First-principles data

TiB4 (Immm) | PBEsol | formation energy: -0.3 eV/atom
BiFeO3 (bismuth ferrite) (R-3c) | r2SCAN | formation energy: -1.4 eV/atom
Ga2 Mg1 Pt4 Sc1 (Amm2) | LAK (remark: doubtful: it includes the strain energy of another functional's geometry) | formation energy: -0.9 eV/atom
Ni2S2ClI (Pmm2) | HSE06 (remark: doubtful: it includes the strain energy of another functional's geometry) | formation energy: -0.4 eV/atom
U3Si (Pm-3m) | HSE06 | formation energy: -0.2 eV/atom [lab value: U3Si (I4/mcm): formation enthalpy -22 kcal/mol (298 K)]
Ni1 Pd1 Si2 (P4mm) | PBEsol | formation energy: -0.5 eV/atom
Nb1 S4 Se2 Sn2 (P3m1) | LAK (remark: doubtful: it includes the strain energy of another functional's geometry) | formation energy: -0.4 eV/atom
W2Au (I4/mmm) | PET-OMat-S (machine-learned potential) | formation energy: 0.4 eV/atom
TaSn4S8Se2 (P3m1) | r2SCAN+rVV10 | formation energy: -0.6 eV/atom
Li4 Sc3 Si4 (Immm) | PBEsol | formation energy: -0.5 eV/atom
Hf1 Pd4 Sn3 (R-3m) | PBEsol | formation energy: -0.6 eV/atom
BiInOS2 (P4/nmm) | LDA | formation energy: -1.0 eV/atom